{"compound": "sodium trithiocarbonate", "space_group": "C2/c", "method": "DFT (r2SCAN)", "net moment [μB per atom]": 0.00}
{"compound": "Li2Ti2NbPd2AuCdAl2", "space_group": "Imm2", "method": "B3LYP", "net moment [μB per atom]": 0.00}
{"compound": "Rh11VO18", "space_group": "P-3", "method": "r2SCAN+U", "net moment [μB per atom]": 0.00}
{"compound": "CeTiN2", "space_group": "Pmmn", "method": "DFT (r2SCAN)", "net moment [μB per atom]": 0.00}
{"compound": "Fe7Ru2Si9", "space_group": "P-3m1", "method": "DFT (r2SCAN)", "net moment [μB per atom]": 0.00}
{"compound": "VWC", "space_group": "P21212", "method": "DFT (r2SCAN)", "net moment [μB per atom]": 0.00}
{"compound": "Nb6Mo3PtIn2", "space_group": "P42/mmc", "method": "DFT (r2SCAN)", "net moment [μB per atom]": 0.00}
{"compound": "Nb2MoGa", "space_group": "P42/mmc", "method": "DFT (r2SCAN)", "net moment [μB per atom]": 0.00}
{"compound": "ordered HgSe0.2S0.8", "space_group": "P3m1", "method": "r2SCAN+rVV10", "net moment [μB per atom]": 0.00}
{"compound": "InGa7N8", "space_group": "Cm", "method": "r2SCANh", "net moment [μB per atom]": 0.00}
{"compound": "Bi3Fe2GaO9", "space_group": "Cc", "method": "r2SCAN+U", "net moment [μB per atom]": 0.00}
{"compound": "aluminum antimonide", "space_group": "P42/mnm", "method": "r2SCAN+rVV10", "net moment [μB per atom]": 0.00}
{"compound": "ReSi2", "space_group": "I4/mmm", "method": "DFT (r2SCAN)", "net moment [μB per atom]": 0.00}
{"compound": "Ti2TaWC4", "space_group": "I-4m2", "method": "DFT (r2SCAN)", "net moment [μB per atom]": 0.00}
{"compound": "TaAlSi", "space_group": "Cmcm", "method": "r2SCAN+D4", "net moment [μB per atom]": 0.00}
{"compound": "PoTe", "space_group": "P-3m1", "method": "r2SCAN+rVV10", "net moment [μB per atom]": 0.00}